DFT results

We ran r2SCAN+rVV10 on the etch step *WF2 + *F → WF3(g) (the W is an adatom, and takes F from the terrace) on W(110) with 0.9 F per nm² on its terrace (1.13 nm² cell) (remark: not checked against measurements; a higher saddle may lie on the way; the open-shell product is less sure) and found that its overall barrier including desorption (largest rise from any state to a later one) is 5.65 eV.
We ran r2SCAN+rVV10 on BCl3 adsorbed on fluorinated rutile SnO2(110), with 4.7 terminal F and 4.7 bridging F per nm² (coverage 0.78 per nm², intact) (remark: not checked against measurements; depends on the slab's thickness; at best metastable, as a reacted form is lower in r2SCAN+rVV10) and found that its E_ads (negative for stable adsorption) is -0.42 eV.
We ran ωB97M-V//ωB97X-D3(BJ) on gaseous SiMe(NC4H8) (name: methyl(pyrrolidino)silicon) (remark: not checked against measurements) and found that its ionisation energy (vertical) is 7.89 eV and its adiabatic ionisation potential (AIP) is 7.48 eV.
When a native gallium interstitial in InGaZnO4 (P2/m) (cation-ordered structure, total magnetic moment 1 μB for q = +2 and 0 μB for q = +1, metastable configuration at q = +2) is calculated with r2SCAN (remark: one charge is never the lowest (negative U); the same atoms are lower as another defect; such energies were too low in their lab check), the vertical optical transition energy for electron ionization at q = +1 is 0.92 eV and the vertical emission energy for radiative capture of a hole by the defect in charge state +1 is 0.87 eV.
When the gas-phase dissociation ZrCp(NMe2) → ZrCp + NMe2 is calculated with PBE0-D3(BJ)//ωB97X-D3(BJ) (remark: not checked against measurements; a ground state's spin is unsure), the dissociation energy at 0 K is 3.64 eV.
We ran r2SCAN with semicore states on an In atom (bonded to 6 O at 2.07 to 2.30 Å) in amorphous In-Ga-Zn-O (In:Ga:Zn = 1:3:6) (sample 2, generated by quenching, no defect introduced) (remark: such values missed their lab check, which had only other elements; a learned potential made the glass) and found that its ¹¹⁵In quadrupolar coupling constant C_Q is 273 MHz.
We ran HSE06 on r2SCAN geometries on an O atom (neighbours Zn at 1.93 Å (which has 4 O), Zn at 2.02 Å (4 O), Zn at 2.05 Å (4 O), In at 2.26 Å (5 O); 3.93 Å from the defect) at an O vacancy holding one H (charge -1; as H on metal; the missing O was bonded to 3 In and 1 Ga; nearest metals Ga at 1.6 Å, In at 2.2 Å, In at 2.4 Å, In at 2.5 Å and Ga at 3.4 Å) in amorphous In-Ga-Zn-O (In:Ga:Zn = 2:1:2) (remark: such values missed their lab check; a learned potential made the glass; the structure isn't a minimum in HSE06; it may ionize in a larger cell; metals trap two of the electrons, and in HSE06 such forms are almost never as stable as charge +1; the sign means little, as η is near 1) and found that its NQCC C_Q for ¹⁷O is -2.83 MHz and its electric field gradient asymmetry parameter is 0.77.
We ran r2SCAN+rVV10 on bis(acetylacetonato)dicarbonylruthenium adsorbed on a full inhibitor layer of bis(dimethylamino)dimethylsilane (bound by SiMe2(NMe2)2 + H* → SiC4H12N* + C2H7N; 0.7 per nm²) on methylated amorphous SiO2 as a model for SiOCH, with 2.8 Si–CH3 nm⁻² and 1.4 OH nm⁻² (slab cell with a surface area of 1.45 nm²) (remark: one patch of a glass that a learned potential made; the slab may have a lower form) and found that its minimum H(molecule)–Si(surface) distance is 3.06 Å, its vertical distance of the precursor's Ru above the undisturbed layer's highest heavy atom is 0.8 Å and its Bader charge of the adsorbate is -0.01 e.